Simulation summary

Sr2Si5N8 (010) (space group No. 31) (Si termination above 2 N, from the bulk band edges) was studied in DFT (r2SCAN), where its electron affinity equals 0.63 eV. Within hybrid DFT (HSE06), SrAs2O6 (10-10) (space group No. 193) (2 O termination above As, from the bulk band edges) is found to have an electron affinity of 4.39 eV. The (010) surface of Na2Pd(NO3)4 (space group P21/c) (ending in half a plane of O over N, 2 O, half a plane of O, O, N, Na, O, Pd, O, Na, N, O, 2 O, 2 O, N, N, 2 O, 2 O and O, from the bulk band edges) was studied in hybrid DFT (HSE06), where its electron affinity equals 4.68 eV. Within DFT (r2SCAN), hexagonal diamond silicon (10-10) (space group No. 194) (Si termination above Si, from the bulk band edges) is found to have an electron affinity of 4.11 eV. Experimentally, Si (Fd-3m) has an electron affinity of 4.05 eV (bulk). Ga3Ir (111) (space group No. 136) (Ga termination above half a layer of Ga and 2 Ga, from the bulk band edges) was studied in DFT (r2SCAN), where its electron affinity equals 4.30 eV. Within hybrid DFT (HSE06), Sr2P2S6 (100) (space group No. 14) (S termination above S and Sr, from the bulk band edges) is found to have an electron affinity of 2.22 eV. The (001) surface of Nb2SiTe4 (space group P21/c) (ending in 2 Te over Nb2Si, from the bulk band edges) was studied in r2SCAN+rVV10, where its electron affinity equals 4.30 eV. The (001) surface of CdZnSn2As4 (space group I-4) (ending in half a plane of As over ZnSn, from the bulk band edges) was studied in hybrid DFT (HSE06), where its electron affinity equals 4.75 eV.